Calculated properties

formula  symmetry  case  functional  remark  result
one Cu atom on free-standing monolayer h-BN with a six-atom hole (one ring) whose 6 rim atoms each carry one H  -  where it lands  r2SCAN+rVV10  this method missed its lab check  magnitude of z relative to the sheet midplane 1.64 Å
aluminum nitride AlN  No. 186  ordered alloy formed by replacing 1 out of every 8 Al atoms with In, wurtzite structure, neutral Al7InN8 cell of symmetry P3m1, in tension along [0001], other stresses relaxed  PBEsol  -  true stress σ at a tensile strain of 1% 3.05 GPa; true stress σ at a tensile strain of 2.5% 7.81 GPa; true stress σ at a tensile strain of 5% 15.7 GPa; true stress σ at a tensile strain of 7.5% 23.2 GPa; true stress σ at a tensile strain of 10% 29.7 GPa; true stress σ at a tensile strain of 12.5% 34.5 GPa
theta-Al2O3  C2/m  vacancy of Al, charge -1, spin 1, on the Al site with 4 O at a mean 1.77 Å, about C2h symmetry, nucleus: Al with 4 O at 1.74 to 1.81 Å, 3.36 Å from the atom with the most spin, mean of 4 alike  PBEsol on HSE06 geometries  the isotropic part lacks core polarization  ²⁷Al isotropic hyperfine coupling constant -1.18 MHz; axial part b of the aluminum-27 hyperfine interaction (A∥ = A_iso + 2b) 0.16 MHz
Si(111) with a full layer of F, one on each top Si atom  -  etch step (*Si)3Si• + HBr(g) → (*Si)3SiBr + H(g) (the dangling bond taking Br from HBr), 1.15 nm² cell  r2SCAN+rVV10  this method missed its lab check on barriers; semilocal DFT tends to lower or remove radicals' barriers  barrier height measured from the adsorbed state 0.57 eV; transition state energy with respect to the separated reactants 0.30 eV; reverse activation barrier relative to the adsorbed products 0.04 eV; overall activation barrier including product desorption (maximum energy increase from any state to a subsequent one) 0.57 eV
HMe-amd adsorbed on Al/Sc-terminated Al3Sc(111)  -  HMe-amd: N,N'-dimethylacetamidine  detailed balance with unit sticking on r2SCAN+rVV10//rev-vdW-DF2  the same calculation in rev-vdW-DF2 missed its lab check on binding energies  log10 of the desorption rate constant in s⁻¹ at 200 °C 0.6; log10 of the desorption rate constant in s⁻¹ at 300 °C 3.9; log10 of the desorption rate constant in s⁻¹ at 400 °C 6.2
dried a-SiO₂ slab with a free OH coverage of 1.4 nm⁻² and strained Si exposed at the surface  -  surface Si atom (bonded to 4 O, and to N of the adsorbate; 1.4 Å below the adsorbate-free surface's top heavy atom) beside intact adsorbed Hf(NEtMe)4, coverage 0.69 per nm²  r2SCAN ΔSCF on r2SCAN+rVV10 geometries  its lab check passed, but had no case like this; one small patch, and a learned potential made the glass; the surface is metastable, as it has a lower form; at best metastable, as a reacted form is lower  Si 2p3/2 XPS peak position on a binding-energy scale zeroed at the adsorbate-free surface's vacuum level and calibrated with one measured line 108.90 eV; Si 2p3/2 BE shift from the substrate signal 0.09 eV; Si 2p3/2 XPS shift due to initial-state effects, measured from the substrate's own peak 0.62 eV; ΔBE_final(Si 2p3/2) vs. substrate peak -0.53 eV
loss of one H atom from adsorbed CH₃NCH₂ to the surface, forming CH₃NCH* and H*, on Al-terminated Al₃Ta(110)  -  -  harmonic transition-state theory on optB88-vdW//rev-vdW-DF2  the same calculation in rev-vdW-DF2 missed its lab check on barriers; a lower minimum than the products' lies just after the saddle  common logarithm of the rate constant of the back reaction in s⁻¹ per site, at 300 °C and unit coverages 8.1
4H-SiC  No. 186  Rh_{Si}, on the hexagonal site of Si, net spin 2 μB at charge -1 and 3 μB at charge -2  DD-r2SCAN  such values missed their lab check  vertical emission energy for radiative electron capture at charge state -1 0.41 eV; vertical absorption energy for exciting an electron from the defect at charge -2 to the conduction band 1.04 eV; vertical optical emission energy, defect to valence band, charge -2 before capture 2.46 eV; vertical valence-band-to-defect transition energy, initial charge -1 3.09 eV
wurtzite Zn0.67Mg0.33O with Y on 8.33% of the cation sites and compensating vacancies on 4.17% of the cation sites  -  stress-free, one quasi-random Zn26Mg16Y4O48 cell  r2SCAN+rVV10  -  CN_eff(O) 3.8; mean interatomic distance from O to its bonded neighbors 1.981 Å
tetragonal GeSi₃  No. 115  Au_{Si}, an ordered alloy, on the 2g site with 2 Si + 2 Ge neighbours at a mean 2.38 Å  DD-RSH-CAM  this method missed its lab check on levels  E_ZPL (hole capture, initial charge -1) 0.58 eV; Franck-Condon shift d_FC for capture of a hole by a center of charge -1 0.09 eV; average vibrational quantum for hole capture by a center of charge -1 30 meV; lower bound on the Huang–Rhys factor S for hole capture in charge state -1 2.9; classical barrier height E_b for nonradiative h⁺ capture at q = -1 0.71 eV; emission peak energy for radiative hole capture in charge state -1 0.49 eV
bare Ru(0001) versus methylated amorphous SiO2 (a model of SiOCH), with 2.8 Si-CH3 and 1.4 OH per nm²  -  initial uptake of RuO4 after the inhibitor iodoethane (100 Pa; a full layer wherever it stays), precursor at 10 Pa  transition-state theory on optB88-vdW//r2SCAN+rVV10 (no better than guessing on published processes)  r2SCAN+rVV10 missed its lab check on sticking probabilities; first steps on ideal surfaces, not a film's selectivity; one patch of a glass that a learned potential made; the slab may have a lower form; this approach missed its lab check on selectivity; uptake on Ru(0001) may be too high; uptake on SiOCH may be too low  lg of the substrate-to-substrate uptake rate ratio, Ru(0001) divided by SiOCH, T = 150 °C 12.0; lg of the substrate-to-substrate uptake rate ratio, Ru(0001) divided by SiOCH, T = 250 °C 10.5; lg of the substrate-to-substrate uptake rate ratio, Ru(0001) divided by SiOCH, T = 350 °C 9.5
the gas-phase reaction Co(CO)2(NO)(py) → Co(CO)(NO)(py) + CO  -  py: pyridine  ωB97M-V//PBE0-D3(BJ)  this method missed its lab check; the functionals disagree widely; spin-contaminated  bond dissociation enthalpy, ΔH_298 99.3 kJ mol⁻¹; reaction free energy at 298 K and 1 bar 52 kJ mol⁻¹; reaction free energy at 500 K and 1 bar 19 kJ mol⁻¹; reaction free energy at 700 K and 1 bar -14 kJ mol⁻¹
intermediate in the aqueous cleavage of the Si-H bond of Si(OSiH3)2(SiH3)-H (a cluster model of silicon's native oxide) by F⁻  -  3 further explicit waters, etchant at 1 mol/L, associative path; at this point: adduct  B3LYP-D4/C-PCM  -  r(Si–H_leaving) 1.484 Å; silicon–fluorine distance in the new bond 1.822 Å; angle between the newly bound group and the leaving group at the reaction center 87 °
the gas-phase dissociative electron attachment e⁻ + ZnMe2(NCMe) → ZnMe(NCMe)⁻ (as loosely held pieces) + CH3  -  NCMe: acetonitrile  ωB97M-V//ωB97X-D3(BJ)  not checked against measurements  thermochemical onset at 0 K 2.10 eV
gaseous NbCl5(AsH3)  -  name: (arsine)pentachloroniobium  ωB97M-V//ωB97X-D3(BJ)  -  weight of Nb-centered 4d orbitals in the relaxed anion's excess-electron orbital 67 %; weight of Cl-centered 3p orbitals in the relaxed anion's excess-electron orbital 27 %; proportion of the additional electron's orbital in the relaxed negative ion not described by the free atoms' occupied shells 5 %; RMS orbital radius of the additional electron in the relaxed negative ion 1.7 Å
Ru(0001) surface with a 1/4 ML p(2×2) oxygen adlayer in hcp hollow sites  -  C atom (in C2H5Zn; bonded to 3 H and C) of the adsorbed product of the step ZnEt2 → ZnEt* + Et*, coverage 0.99 per nm²  r2SCAN ΔSCF on r2SCAN+rVV10 geometries  its lab check passed, but had no case like this; the product may have lower forms; the hole is probably overscreened in this small cell  binding energy E_b of the carbon 1s level with respect to the Fermi energy after calibration to one experimental line 284.26 eV
reaction step from AlH₃Br* and MoO₂Br* to MoHO₂Br* and AlH₂Br* on the Mo(110) facet  -  -  r2SCAN+rVV10//rev-vdW-DF2  this method puts whole depositions too far uphill; a bond is so stretched that an adsorbate may be little more than its pieces  surface reaction energy ΔE, each adsorbate in its own cell 0.05 eV
added La atom in a-SiBCN (8% H)  -  Fermi level at mid-gap  HSE06 on r2SCAN geometries  not checked against measurements; the glass is a bond-switching model; the guest binds to a flaw of the glass in some cells  stable charge state q 1 e
the aqueous cleavage of the Sn-O bond of Sn(CH3)(OH)2-OSn(OH)2CH3 (a cluster model of a tin-oxo resist) by two HF  -  3 further explicit waters, etchant at 1 mol/L, its parts already together, a path on which the metal first binds the new group  ωB97M-V/C-PCM//B3LYP-D4  this method missed its lab check; in ωB97M-V/SMD it lies below a neighboring minimum, so is no barrier from that side; includes the metal's uptake of water; the metal may hold too few waters; forms with a further bridge, which can be much lower, were left out  ΔG(separated reactants → TS2) at 25 °C with 2 H transfers in TS2 -18.7 kJ mol⁻¹
single gas-phase pair of neutral Au and Hg atoms  -  lowest electronic state found, relative to the separate atoms  scalar-relativistic Hartree-Fock  not checked against measurements  pair interaction energy at an interatomic distance of 0.45 Å 8240.4 eV; pair interaction energy at an interatomic distance of 0.5 Å 5720.2 eV; pair interaction energy at an interatomic distance of 0.6 Å 2992.5 eV; pair interaction energy at an interatomic distance of 0.7 Å 1686.8 eV; pair interaction energy at an interatomic distance of 0.8 Å 993.0 eV; pair interaction energy at an interatomic distance of 0.9 Å 605.7 eV
single Hf atom on freestanding pristine monolayer 1T-PtSe₂  -  where it lands  r2SCAN+rVV10  -  Q_B(Hf) 2.05 e; atomic moment of hafnium by Hirshfeld analysis 0.00 Bohr magnetons; total spin magnetic moment 0 Bohr magnetons; nearest-neighbor Hf–Pt distance 2.50 Å; nearest-neighbor Hf–Se distance 2.56 Å
clean Cu(111) surface  -  tetrakis(dimethylamido)hafnium adsorbed on a full inhibitor layer of pivalic acid (bound by tBuCOOH → C5H9O2* + ½ H2; 3.4 per nm²), less one molecule per cell,, 1.48 nm² cell, gas at 10 Pa  transition-state theory on r2SCAN+rVV10  not checked against measurements; the inhibitors move aside, over an unknown barrier; with estimated vibrations  log10 of the fractional coverage of physisorbed or chemisorbed intact molecules in equilibrium with the gas at 250 °C, not counting reactions -1.7
aqueous Si–N hydrolysis (cluster: Si(NH₂)₃-N(CH₃)₂, model for: SiCN, reagent: H2O, assisting species: H₃PO₄)  -  3 further explicit waters, etchant at 1 mol/L, associative path  LC-ωPBE-D3(BJ)/SMD//B3LYP-D4  this method missed its lab check; probably overstates the barrier, as another protonated group would leave first; ωB97M-V's Si-N barriers are far below those from measured etch rates  Gibbs energy of activation at 25 °C taken as the largest increase from the reactants or any preceding minimum on or off the reaction path 85.3 kJ mol⁻¹; log10(k_Eyring/s⁻¹) per bond at 25 °C with 1 mol/L etchant -2.2
amorphous Si3N4 with 4.3 NH2 and 4.3 NH per nm²  -  iodoethane adsorbed, 1.16 nm² cell  transition-state theory on HSE06-D3(BJ)//r2SCAN+rVV10  not checked against measurements; one patch of a glass that a learned potential made; the slab has a lower form  Arrhenius activation energy for molecular desorption (250 °C) 0.60 eV; log10 of the first-order rate constant for molecular desorption in s⁻¹ at 150 °C 9.2; log10 of the first-order rate constant for molecular desorption in s⁻¹ at 250 °C 10.6; log10 of the first-order rate constant for molecular desorption in s⁻¹ at 350 °C 11.5; log10 of the first-order rate constant for molecular desorption in s⁻¹ at 450 °C 12.2